Computed values

Q: What does HSE06 give for the complex formed by the Ni interstitial and substitutional Se (Ni_i–Se_Si) in elemental silicon (in its lowest form at each charge)?
A: The lowest principal value of the elastic dipole tensor for q = +2, EF = E_VBM (positive = expansive) is 5.3 eV, the intermediate principal value of the elastic dipole tensor (positive = expansive) for charge state +2, Fermi level at the VBM is 5.9 eV and the largest elastic dipole eigenvalue at charge +2, Fermi energy at the valence-band maximum (positive if the lattice expands) is 8.7 eV.

Task: estimate the HSE06 result for the S interstitial (S_i) in hafnon (hafnium(IV) silicate) (in the lowest form on its migration path) (remark: not checked against measurements).
Answer: lowest principal value of the elastic dipole tensor for q = +2, EF = E_VBM (positive = expansive) 3.8 eV, intermediate principal value of the elastic dipole tensor (positive = expansive) for charge state +2, Fermi level at the VBM 17.9 eV and largest elastic dipole eigenvalue at charge +2, Fermi energy at the valence-band maximum (positive if the lattice expands) 31.6 eV

Q: What does r2SCAN give for the complex formed by Si-site P and Si-site As (PSi–AsSi) in 4H-carborundum (in its lowest form at each charge) (remark: not checked against measurements)?
A: The lowest principal elastic dipole moment at charge 0 (positive sign: defect expands the lattice) is 3.2 eV, the middle principal value of the elastic dipole tensor Pij at q = 0 (positive = expands the crystal) is 4.3 eV and the largest principal value of the elastic dipole tensor in charge state 0 (positive for lattice expansion) is 16.9 eV.

Q: What does HSE06 give for the complex formed by the N self-interstitial and N-site S (N_i–S_N) in aluminium nitride (in its lowest form at each charge) (remark: not checked against measurements)?
A: The lowest principal elastic dipole moment at charge 0 (positive sign: defect expands the lattice) is 21.2 eV, the middle principal value of the elastic dipole tensor Pij at q = 0 (positive = expands the crystal) is 21.6 eV and the largest principal value of the elastic dipole tensor in charge state 0 (positive for lattice expansion) is 32.0 eV.

Task: estimate the DD-r2SCAN result for the complex formed by Ga-site Zn and N-site O (ZnGa–ON) in gallium mononitride (in its lowest form at each charge) (remark: not checked against measurements).
Answer: lowest principal elastic dipole moment at charge 0 (positive sign: defect expands the lattice) 1.6 eV, middle principal value of the elastic dipole tensor Pij at q = 0 (positive = expands the crystal) 2.0 eV and largest principal value of the elastic dipole tensor in charge state 0 (positive for lattice expansion) 2.4 eV

Q: What does DD-r2SCAN give for the complex formed by a Ga-site vacancy and As-site Se (VGa–SeAs) in gallium monoarsenide (in its lowest form at each charge)?
A: The lowest principal value of the elastic dipole tensor for q = -1, EF = E_VBM (positive = expansive) is -9.3 eV, the intermediate principal value of the elastic dipole tensor (positive = expansive) for charge state -1, Fermi level at the VBM is -3.7 eV and the largest elastic dipole eigenvalue at charge -1, Fermi energy at the valence-band maximum (positive if the lattice expands) is -2.4 eV.

Q: What does r2SCAN give for Co on Sn's site in rutile SnO2 in P42/mnm (in its lowest form at each charge) (remark: the supercell may bias an open shell's anisotropy; not checked against measurements)?
A: The lowest principal value of the elastic dipole tensor for q = -1, EF = E_VBM (positive = expansive) is -5.7 eV, the intermediate principal value of the elastic dipole tensor (positive = expansive) for charge state -1, Fermi level at the VBM is -4.9 eV and the largest elastic dipole eigenvalue at charge -1, Fermi energy at the valence-band maximum (positive if the lattice expands) is -3.7 eV.

Q: What does DD-r2SCAN give for Zr on Si's site next to interstitial O in α-quartz SiO2 in P3221 (in its lowest form at each charge) (remark: depends on the cell's size; not checked against measurements)?
A: The lowest principal value of the elastic dipole tensor for q = -2, EF = E_VBM (positive = expansive) is 0.1 eV, the intermediate principal value of the elastic dipole tensor (positive = expansive) for charge state -2, Fermi level at the VBM is 8.5 eV and the largest elastic dipole eigenvalue at charge -2, Fermi energy at the valence-band maximum (positive if the lattice expands) is 18.6 eV.

Q: What does r2SCAN give for the complex formed by a S-site vacancy and S-site Cl (VS–ClS) in zinc-blende ZnS in F-43m (in its lowest form at each charge) (remark: the pair may not be bound; not checked against measurements)?
A: The lowest principal value of the elastic dipole tensor for q = +3, EF = E_VBM (positive = expansive) is 15.8 eV, the intermediate principal value of the elastic dipole tensor (positive = expansive) for charge state +3, Fermi level at the VBM is 16.7 eV and the largest elastic dipole eigenvalue at charge +3, Fermi energy at the valence-band maximum (positive if the lattice expands) is 16.8 eV.

Q: What does HSE06 give for the complex formed by an O-site vacancy and Zr-site Nb (VO–NbZr) in m-zirconium(IV) oxide (in its lowest form at each charge) (remark: the supercell may bias an open shell's anisotropy; not checked against measurements)?
A: The lowest principal elastic dipole moment at charge 0 (positive sign: defect expands the lattice) is -6.1 eV, the middle principal value of the elastic dipole tensor Pij at q = 0 (positive = expands the crystal) is -3.7 eV and the largest principal value of the elastic dipole tensor in charge state 0 (positive for lattice expansion) is -2.9 eV.

Q: What does r2SCAN give for the complex formed by Zr-site La and Zr-site Al (LaZr–AlZr) in ordered Hf0.5Zr0.5O2 in Pc (an ordered alloy, in its lowest form at each charge) (remark: not checked against measurements)?
A: The lowest principal value of the elastic dipole tensor for q = -2, EF = E_VBM (positive = expansive) is 2.0 eV, the intermediate principal value of the elastic dipole tensor (positive = expansive) for charge state -2, Fermi level at the VBM is 12.4 eV and the largest elastic dipole eigenvalue at charge -2, Fermi energy at the valence-band maximum (positive if the lattice expands) is 22.3 eV.

Q: What does HSE06 give for the complex formed by substitutional N and substitutional Ge (NC–GeC) in diamond (carbon) (in its lowest form at each charge)?
A: The lowest principal value of the elastic dipole tensor for q = +1, EF = E_VBM (positive = expansive) is 28.3 eV, the intermediate principal value of the elastic dipole tensor (positive = expansive) for charge state +1, Fermi level at the VBM is 31.3 eV and the largest elastic dipole eigenvalue at charge +1, Fermi energy at the valence-band maximum (positive if the lattice expands) is 31.3 eV.

Task: estimate the HSE06 result for interstitial Ni in Si2N2O in Cmc21 (in the lowest form on its migration path) (remark: a rival form or path lies close; not checked against measurements).
Answer: lowest principal elastic dipole moment at charge 0 (positive sign: defect expands the lattice) -1.9 eV, middle principal value of the elastic dipole tensor Pij at q = 0 (positive = expands the crystal) 0.1 eV and largest principal value of the elastic dipole tensor in charge state 0 (positive for lattice expansion) 0.9 eV

Q: What does r2SCAN give for La on Hf's site next to interstitial Li in monoclinic HfO2 in P21/c (in its lowest form at each charge) (remark: the supercell may bias an open shell's anisotropy; not checked against measurements)?
A: The lowest principal value of the elastic dipole tensor for q = +1, EF = E_VBM (positive = expansive) is 17.1 eV, the intermediate principal value of the elastic dipole tensor (positive = expansive) for charge state +1, Fermi level at the VBM is 25.9 eV and the largest elastic dipole eigenvalue at charge +1, Fermi energy at the valence-band maximum (positive if the lattice expands) is 33.4 eV.

Q: What does r2SCAN give for the La interstitial (La_i) in theta-aluminum(III) oxide (in the lowest form on its migration path) (remark: a rival form or path lies close; not checked against measurements)?
A: The lowest principal value of the elastic dipole tensor for q = +3, EF = E_VBM (positive = expansive) is 26.3 eV, the intermediate principal value of the elastic dipole tensor (positive = expansive) for charge state +3, Fermi level at the VBM is 31.9 eV and the largest elastic dipole eigenvalue at charge +3, Fermi energy at the valence-band maximum (positive if the lattice expands) is 46.2 eV.

Task: estimate the r2SCAN result for the complex formed by substitutional S and substitutional N (SGe–NGe) in germanium (in its lowest form at each charge).
Answer: lowest principal value of the elastic dipole tensor for q = +1, EF = E_VBM (positive = expansive) -15.4 eV, intermediate principal value of the elastic dipole tensor (positive = expansive) for charge state +1, Fermi level at the VBM -15.4 eV and largest elastic dipole eigenvalue at charge +1, Fermi energy at the valence-band maximum (positive if the lattice expands) 6.8 eV

Task: estimate the r2SCAN result for Si on In's site next to a vacancy of In in CuAu-I ordered InGaAs2 in P-4m2 (an ordered alloy, in its lowest form at each charge) (remark: not checked against measurements).
Answer: lowest principal value of the elastic dipole tensor for q = -2, EF = E_VBM (positive = expansive) -18.5 eV, intermediate principal value of the elastic dipole tensor (positive = expansive) for charge state -2, Fermi level at the VBM -17.0 eV and largest elastic dipole eigenvalue at charge -2, Fermi energy at the valence-band maximum (positive if the lattice expands) -13.3 eV

Task: estimate the HSE06 result for the complex formed by Ga-site Zn and Ga-site Zn (ZnGa–ZnGa) in β-gallium sesquioxide (in its lowest form at each charge) (remark: the supercell may bias an open shell's anisotropy; not checked against measurements).
Answer: lowest principal value of the elastic dipole tensor for q = -1, EF = E_VBM (positive = expansive) 6.3 eV, intermediate principal value of the elastic dipole tensor (positive = expansive) for charge state -1, Fermi level at the VBM 6.7 eV and largest elastic dipole eigenvalue at charge -1, Fermi energy at the valence-band maximum (positive if the lattice expands) 9.5 eV

Q: What does RPBE give for the Ga–vacancy pair (VW–GaW) in wolfram (in the lowest form on its migration path) (remark: the same calculation in PBEsol missed its lab check)?
A: The algebraically smallest eigenvalue of Pij, the elastic dipole tensor (positive if the crystal expands) is -14.0 eV, the intermediate eigenvalue of the elastic dipole tensor (positive for lattice expansion) is -10.1 eV and the P1 (elastic dipole principal values ordered P1 ≥ P2 ≥ P3, positive for dilatation of the crystal) is -10.1 eV.

Task: estimate the DD-r2SCAN result for Y on Zr's site next to Y on Zr's site in ZrSiO4 in I41/amd (in its lowest form at each charge) (remark: the spin is unsure; the supercell may bias an open shell's anisotropy; not checked against measurements).
Answer: lowest principal elastic dipole moment at charge 0 (positive sign: defect expands the lattice) 21.0 eV, middle principal value of the elastic dipole tensor Pij at q = 0 (positive = expands the crystal) 26.2 eV and largest principal value of the elastic dipole tensor in charge state 0 (positive for lattice expansion) 32.5 eV

Task: estimate the DD-r2SCAN result for Si on Al's site next to a vacancy of Al in rhombohedral LaAlO3 in R-3c (in its lowest form at each charge) (remark: rough, as the host's stress is far from linear; not checked against measurements).
Answer: lowest principal value of the elastic dipole tensor for q = -2, EF = E_VBM (positive = expansive) 3.7 eV, intermediate principal value of the elastic dipole tensor (positive = expansive) for charge state -2, Fermi level at the VBM 4.7 eV and largest elastic dipole eigenvalue at charge -2, Fermi energy at the valence-band maximum (positive if the lattice expands) 5.8 eV

Q: What does r2SCAN give for the complex formed by the H interstitial and As-site Si (H_i–Si_As) in cubic boron monoarsenide in F-43m (in its lowest form at each charge) (remark: not checked against measurements)?
A: The lowest principal elastic dipole moment at charge 0 (positive sign: defect expands the lattice) is 1.4 eV, the middle principal value of the elastic dipole tensor Pij at q = 0 (positive = expands the crystal) is 2.0 eV and the largest principal value of the elastic dipole tensor in charge state 0 (positive for lattice expansion) is 8.9 eV.

Q: What does DD-r2SCAN give for the complex formed by Mg-site Sc and Mg-site Sc (ScMg–ScMg) in magnesium monoxide (in its lowest form at each charge) (remark: the supercell may bias an open shell's anisotropy; not checked against measurements)?
A: The lowest principal elastic dipole moment at charge 0 (positive sign: defect expands the lattice) is 8.0 eV, the middle principal value of the elastic dipole tensor Pij at q = 0 (positive = expands the crystal) is 13.1 eV and the largest principal value of the elastic dipole tensor in charge state 0 (positive for lattice expansion) is 16.8 eV.

Q: What does HSEsol give for Tc on Zn's site in wurtzite ZnO in P63mc (in its lowest form at each charge) (remark: not checked against measurements)?
A: The lowest principal value of the elastic dipole tensor for q = +1, EF = E_VBM (positive = expansive) is 4.3 eV, the intermediate principal value of the elastic dipole tensor (positive = expansive) for charge state +1, Fermi level at the VBM is 10.7 eV and the largest elastic dipole eigenvalue at charge +1, Fermi energy at the valence-band maximum (positive if the lattice expands) is 14.4 eV.

Q: What does r2SCAN give for Ta-site Ni (NiTa) in theta-tantalum(III) nitride (remark: not checked against measurements)?
A: The algebraically smallest eigenvalue of Pij, the elastic dipole tensor (positive if the crystal expands) is -11.8 eV, the intermediate eigenvalue of the elastic dipole tensor (positive for lattice expansion) is -2.8 eV and the P1 (elastic dipole principal values ordered P1 ≥ P2 ≥ P3, positive for dilatation of the crystal) is -2.8 eV.

Q: What does HSE06 give for the complex formed by La-site Hf and La-site Al (HfLa–AlLa) in A-type lanthanum sesquioxide (in its lowest form at each charge) (remark: not checked against measurements)?
A: The lowest principal value of the elastic dipole tensor for q = -1, EF = E_VBM (positive = expansive) is -12.7 eV, the intermediate principal value of the elastic dipole tensor (positive = expansive) for charge state -1, Fermi level at the VBM is -6.5 eV and the largest elastic dipole eigenvalue at charge -1, Fermi energy at the valence-band maximum (positive if the lattice expands) is 0.6 eV.

Task: estimate the PBEsol result for the complex formed by a Ga-site vacancy and Ga-site Sn (VGa–SnGa) in gallium monophosphide (in the lowest form on its migration path) (remark: a rival form or path lies close; not checked against measurements).
Answer: lowest principal value of the elastic dipole tensor for q = -2, EF = E_VBM (positive = expansive) -5.4 eV, intermediate principal value of the elastic dipole tensor (positive = expansive) for charge state -2, Fermi level at the VBM -4.3 eV and largest elastic dipole eigenvalue at charge -2, Fermi energy at the valence-band maximum (positive if the lattice expands) -3.9 eV

Task: estimate the PBEsol result for Cl on O's site next to a vacancy of O in α-quartz GeO2 in P3121 (in the lowest form on its migration path) (remark: the pair may not be bound; a rival form or path lies close; depends on the cell's size; not checked against measurements).
Answer: lowest principal value of the elastic dipole tensor for q = +3, EF = E_VBM (positive = expansive) -7.4 eV, intermediate principal value of the elastic dipole tensor (positive = expansive) for charge state +3, Fermi level at the VBM 4.6 eV and largest elastic dipole eigenvalue at charge +3, Fermi energy at the valence-band maximum (positive if the lattice expands) 6.0 eV

Task: estimate the r2SCAN result for the complex formed by Si-site Mg and Si-site C (MgSi–CSi) in beta-trisilicon tetranitride (in its lowest form at each charge) (remark: not checked against measurements).
Answer: lowest principal elastic dipole moment at charge 0 (positive sign: defect expands the lattice) -10.7 eV, middle principal value of the elastic dipole tensor Pij at q = 0 (positive = expands the crystal) -1.1 eV and largest principal value of the elastic dipole tensor in charge state 0 (positive for lattice expansion) 21.0 eV

Q: What does HSE06 give for the complex formed by a Sb-site vacancy and Sb-site Si (VSb–SiSb) in gallium(III) antimonide (in its lowest form at each charge) (remark: not checked against measurements)?
A: The lowest principal value of the elastic dipole tensor for q = +2, EF = E_VBM (positive = expansive) is 4.8 eV, the intermediate principal value of the elastic dipole tensor (positive = expansive) for charge state +2, Fermi level at the VBM is 4.8 eV and the largest elastic dipole eigenvalue at charge +2, Fermi energy at the valence-band maximum (positive if the lattice expands) is 5.4 eV.

Q: What does HSE06 give for the complex formed by a P-site vacancy and P-site N (VP–NP) in indium monophosphide (in its lowest form at each charge)?
A: The lowest principal value of the elastic dipole tensor for q = +3, EF = E_VBM (positive = expansive) is -0.3 eV, the intermediate principal value of the elastic dipole tensor (positive = expansive) for charge state +3, Fermi level at the VBM is 0.3 eV and the largest elastic dipole eigenvalue at charge +3, Fermi energy at the valence-band maximum (positive if the lattice expands) is 4.3 eV.